rVV10 predicts that Ge2TiNbO6 (R3) has a formation energy of -2.27 eV/atom.

DFT (PBEsol) gives SnAgGe (No. 216) a formation energy of 0.14 eV/atom.

DFT (PBEsol) predicts that In₄AuSb₅ (No. 44) has a formation energy of 0.01 eV/atom.

DFT (PBEsol) predicts that monoclinic Cu₂SiS₃ has a formation energy of -0.50 eV/atom.

optB88-vdW predicts that TaNiIr₂ (No. 119) (remark: doubtful: it includes the strain energy of another functional's geometry) has a formation energy of -0.44 eV/atom.

r2SCAN+D3(BJ)-ATM predicts that CsB₂NbO₆ (No. 166) has a formation energy of -2.70 eV/atom.

r2SCAN+D3(BJ)-ATM gives Mg2ZnCdSn2O8 (Imm2) a formation energy of -2.10 eV/atom.

r2SCAN+D3(BJ) gives Ca₃SrTa₂O₉ (No. 176) a formation energy of -3.32 eV/atom.

vdW-DF3-opt1 predicts that BeMg2ZnSeTe3 (Amm2) (remark: doubtful: it includes the strain energy of another functional's geometry) has a formation energy of -0.68 eV/atom.

DFT (PBEsol) predicts that YHfGe (No. 129) has a formation energy of -0.72 eV/atom.

MS0 predicts that BaAg₂GaGe (No. 107) has a formation energy of -0.39 eV/atom.

optB88-vdW gives BaRuGa₃ (No. 107) (remark: doubtful: it includes the strain energy of another functional's geometry) a formation energy of -0.32 eV/atom.

r2SCAN+rVV10 gives Cd6S2Se3Te (P3m1) a formation energy of -0.70 eV/atom.

WC predicts that NaScAs₂O₇ (No. 5) has a formation energy of -1.93 eV/atom.

DFT (r2SCAN) gives Cd₂SiO₄ (No. 12) a formation energy of -1.78 eV/atom.

hybrid DFT (HSE06) predicts that SrCaSbI (R3m) has a formation energy of -1.47 eV/atom.

DFT (r2SCAN) predicts that Mg₂V₂O₇ (No. 12) has a formation energy of -2.81 eV/atom. In the lab, Mg2V2O7 (phase not stated) shows a formation enthalpy of -2836 kJ/mol, or -2.672 eV/atom (298 K).

rVV10 predicts that Ir₃PtSi₄ (No. 123) (remark: doubtful: it includes the strain energy of another functional's geometry) has a formation energy of -0.12 eV/atom.

MS0 predicts that La₂AsTe (No. 123) has a formation energy of -1.66 eV/atom.

SevenNet-l3i5 (machine-learned potential) gives Si₅C₃Ge₂ (No. 44) a formation energy of 0.07 eV/atom.

optB88-vdW gives InSBr (No. 31) a formation energy of -0.88 eV/atom.

DFT (r2SCAN) predicts that ordered In₀.₅Al₀.₅P₀.₅As₀.₅ (No. 160) has a formation energy of -0.51 eV/atom.

AM05 predicts that HfPtAl (No. 194) (remark: doubtful: it includes the strain energy of another functional's geometry) has a formation energy of -0.91 eV/atom.

GAM predicts that TlHBr (Immm) has a formation energy of -0.68 eV/atom.

DFT-LDA gives RaHfO₃ (No. 221) a formation energy of -3.74 eV/atom.

RPA@r2SCAN gives PCl₂Br (No. 1) (remark: doubtful: it includes the strain energy of another functional's geometry) a formation energy of -0.65 eV/atom.

DFT (r2SCAN) gives In2GaAl3P6 (P31m) a formation energy of -0.57 eV/atom.

DFT (PBEsol) gives Hf3ZrC4 (Pm-3m) a formation energy of -0.99 eV/atom.

WC gives BaMnWO₆ (No. 149) (remark: doubtful: it includes the strain energy of another functional's geometry) a formation energy of -2.45 eV/atom.

DFT (PBEsol) predicts that Pd₃Ni₃Ge₂Si (No. 189) has a formation energy of -0.57 eV/atom.

hybrid DFT (HSE06) predicts that ordered SrCaMgSb₁.₅As₀.₅ (No. 8) has a formation energy of -1.10 eV/atom.

PET-OMat-S (machine-learned potential) predicts that Ca₂IrCdC (No. 123) has a formation energy of -0.34 eV/atom.